r²SCAN gives an O vacancy with added NH near the interface of amorphous Al2O3 on amorphous InGaZnO4 (0.2 Å into the amorphous InGaZnO4 from interface 1) (remark: one site in one model; the glass itself may hold the carrier; the passivant doesn't stay bonded at the defect; includes a wider rearrangement of the stack; an unsure charge correction; the same calculation in HSE06 missed its lab check) a thermodynamic charge-state transition energy (+6/+5) measured from the valence band top of amorphous InGaZnO<sub>4</sub> of 0.50 eV. HSE06 predicts that near-interface N_O in a-SiO<sub>2</sub>/a-InGaZnO<sub>4</sub> (model 2) (1.5 Å into the amorphous InGaZnO4 from interface 1) (remark: one site in one model; a metastable level; the glass itself may hold the carrier; the defect moves or rebonds away from this site; an unsure charge correction; this method missed its lab check) has a thermodynamic charge-state transition energy (+4/+3) measured from the valence band top of amorphous InGaZnO<sub>4</sub> of 2.54 eV and a thermodynamic charge-state transition energy (+3/+2) measured from the valence band top of amorphous InGaZnO<sub>4</sub> of 2.18 eV.